hybrid DFT (HSE06) run on c-In₂O₃, substitutional lanthanum impurity at the indium site (LaIn), In(C2) site, q = 0 finished: shortest La–O distance around La (×2) = 2.29 angstrom, La–O stretching force constant for the 2 nearest O neighbors = 6.2 eV/Å², lanthanum–oxygen separation for the 3rd to 4th closest neighbouring oxygen atoms = 2.36 angstrom, radial force constant per pair for the 3rd to 4th shortest La–O distances = 4.9 eV/Å², d(La–O) for the 5th–6th nearest O atoms = 2.41 angstrom, La–O stretching force constant for the 5th to 6th nearest O atoms = 3.6 eV/Å²
DFT (r2SCAN) run on bcc W(110)/S/bcc W(110) junction with 3.5 S atoms per nm², bottom-up layer sequence, 0° between close-packed rows (remark: an idealized interface) finished: Bader charge of interlayer S, averaged over atoms = -1.07 e, minimum S-W distance = 2.33 angstrom
CCSD(T)//ωB97X-D3(BJ) run on dipolar dissociation (DD) channel e⁻ + ReCl₄ → Cl⁻ + [ReCl₃]⁺ + e⁻ (gas phase) (remark: not checked against measurements) finished: thermochemical threshold at 0 K = 7.91 eV
DFT (r2SCAN) run on a-InGaZnO₄ (cooling rate 3 K/ps), O atom (bonded to 1 In and 3 Zn; 2.80 Å from the defect) at an O vacancy holding one H (charge +1; as H on metal; the missing O was bonded to 1 In, 1 Ga and 1 Zn; nearest metals In at 1.7 Å, Ga at 2.1 Å, Zn at 2.2 Å, Zn at 2.8 Å and Ga at 3.0 Å) (remark: not checked against measurements; a learned potential made the glass; without the cell's charged background, about 0.2 eV higher per unit of positive charge; with the core hole its sign may differ) finished: initial-state O 1s core-level shift (CLS) from the mean O binding energy in the defect-free film = 0.15 eV, initial-state oxygen 1s core-electron binding energy minus that of the same atom without the defect = -0.08 eV
DFT (r2SCAN) run on interface model 2 of SiO₂ on Si(001), Si dangling bond (backed by three Si, a centre of the Pb family) near the interface, depth in Si = 1.3 Å, relative to interface 2 (remark: one site in one model; shallow levels aren't counted) finished: q(E_F = E_VBM), Si = 0.00 e, thermodynamically stable charge state for E_F at the Si CBM = -1 e
DFT (r2SCAN) run on TiSi₂ (space group No. 70), isolated 1.07 nm thick (001) slab, a < b < c setting, 5 atomic layers thick, ordered F adlayer on the top surface at 5.1 atoms/nm², T = 300 K, transport along [100] (remark: not checked against measurements) finished: ballistic conductance per unit width at E − E_F = -0.2 eV = 6.72 G₀/nm, ballistic conductance per unit width at E − E_F = -0.1 eV = 5.69 G₀/nm, ballistic conductance per unit width at E − E_F = +0.1 eV = 5.63 G₀/nm, ballistic conductance per unit width at E − E_F = +0.2 eV = 6.65 G₀/nm
scalar-relativistic ωB97M-V run on neutral B atom interacting with a neutral Y atom in vacuum, state: lowest found, energy reference: free atoms (remark: not checked against measurements) finished: energy relative to the separated atoms at R = 0.125 Å = 9166.6 eV, energy relative to the separated atoms at R = 0.15 Å = 6615.8 eV, energy relative to the separated atoms at R = 0.2 Å = 3839.2 eV, energy relative to the separated atoms at R = 0.25 Å = 2487.2 eV, energy relative to the separated atoms at R = 0.3 Å = 1704.4 eV, energy relative to the separated atoms at R = 0.35 Å = 1184.6 eV
rev-vdW-DF2 run on antiparallel bilayer of CdI2-type ZnCl2 on H-MoTe2 sliding from AbA BaC to AbA CbA stacking, stacking listed bottom to top, anions in uppercase, layers strained to a common in-plane lattice constant (remark: not checked against measurements) finished: lattice constant a = 3.532 angstrom, electrostatic potential step change (top − bottom, in vacuum) = 8.3 mV, switchable 2D polarisation (half the magnitude of the change in vertical dipole per unit area) = 0.037 pC/m